Computed values

dolomite-type SrSnB2O6; G0W0 with spin-orbit coupling; theoretical band gap 6.92 eV
TlAgPbAs2S5 (P-1); G0W0 with spin-orbit coupling; theoretical band gap 2.17 eV
trigonal Al2Mg2Se4S (P-3m1, No. 164); DD-RSH-CAM with spin-orbit coupling; theoretical band gap 2.88 eV
tetragonal In2CdGeN4 (I-42m, No. 121); G0W0 with spin-orbit coupling; theoretical band gap 1.04 eV
monoclinic AlCdCuTe3 (Cm, No. 8); hybrid DFT (HSE06); theoretical band gap 1.52 eV
Pb2ZrTiO6 (I4mm); DD-r2SCANH with spin-orbit coupling; theoretical band gap 3.55 eV
cubic Ca4LiB3N6 (Im-3m, No. 229); an optimally tuned hybrid; theoretical band gap 4.09 eV
tetragonal MoZrN (P4/nmm, No. 129); OFR2; theoretical band gap 0.00 eV
tetragonal TiGeO3 (I4/m, No. 87); hybrid DFT (HSE06); theoretical band gap 3.07 eV
monoclinic TaSr2N3 (C2/c, No. 15); G0W0 with spin-orbit coupling; theoretical band gap 3.79 eV
rhombohedral AuFe53 (R32, No. 155); DFT (r2SCAN); theoretical band gap 0.00 eV
triclinic PtTe2Cl6 (P-1, No. 2); hybrid DFT (HSE06); theoretical band gap 2.39 eV
cubic Na2KSb (Fm-3m, No. 225); hybrid DFT (HSE06); theoretical band gap 1.41 eV [experiment: band gap 1.0 eV]
tetragonal Hg2CuBS4 (I-4, No. 82); an optimally tuned hybrid with spin-orbit coupling; theoretical band gap 1.26 eV
monoclinic In2S5 (P21/c, No. 14); DD-r2SCANH with spin-orbit coupling; theoretical band gap 3.54 eV
Ag2CuPO4 (P1); hybrid DFT (HSE06); theoretical band gap 1.72 eV